PET-OMat-S (machine-learned potential) gives Ni₃Cu₂Al (#164) a softest optical mode frequency at q = 0 (negative if unstable) of 108.4 cm^-1.
MACE-MPA-0 (machine-learned potential) gives ScPbIO₆ (#149) a softest optical mode frequency at q = 0 (negative if unstable) of 66.65 cm^-1.
EAM (force field) gives Fe4Co3Pd (I41/amd) a softest optical mode frequency at q = 0 (negative if unstable) of 80.73 cm^-1.
PET-OMat-S (machine-learned potential) predicts that Pd₅Sn (#12) has a softest optical mode frequency at q = 0 (negative if unstable) of 96.16 cm^-1.
PET-OMat-S (machine-learned potential) gives MgZn₂S₂Se (#44) a softest optical mode frequency at q = 0 (negative if unstable) of 71.19 cm^-1.
EAM (force field) predicts that NiCu₃Al (#160) has a softest optical mode frequency at q = 0 (negative if unstable) of 51.57 cm^-1.
PET-MAD-S 1.6 (machine-learned potential) gives RbNa2TaSe4 (I-42m) a softest optical mode frequency at q = 0 (negative if unstable) of 45.16 cm^-1.
PET-OMat-S (machine-learned potential) predicts that Y4Au3Zn (P4/mmm) has a softest optical mode frequency at q = 0 (negative if unstable) of 39.41 cm^-1.
PET-MAD-S 1.6 (machine-learned potential) predicts that SrS3 (P-421m) has a softest optical mode frequency at q = 0 (negative if unstable) of 75.17 cm^-1.
PBEsol gives WTiC₂ (#157) a softest optical mode frequency at q = 0 (negative if unstable) of 100.9 cm^-1.
PET-OMat-S (machine-learned potential) predicts that ordered NbAs₀.₅P₀.₅ (#44) has a softest optical mode frequency at q = 0 (negative if unstable) of 110.2 cm^-1.
MACE-MPA-0 (machine-learned potential) predicts that CoAg₂Cu₂ (#139) has a softest optical mode frequency at q = 0 (negative if unstable) of 73.61 cm^-1.